indium monoselenide in P41212, no. 92 | DD-RSH-CAM | onset energy of strong light absorption (abs. coeff. 10/μm) 2.617 eV | power reflection coefficient at 589 nm 23.93 % | real refractive index (589 nm) 2.915 | imaginary refractive index (589 nm) 0.000 | real refractive index (193 nm) 1.562 | imaginary refractive index (193 nm) 1.699